Computed values

When H_{N} in wurtzite AlN (charge state -1, 1 unpaired electron, off-center H, resembling a vacancy-interstitial pair) is calculated with HSE06 (remark: from a small supercell, whose images affect the defect strongly; rough, as a distortion around the defect is nearly unstable), the H–Al stretching force constant for the 6th nearest Al among the neighbors of H and of its initial site is -0.1 eV/Å².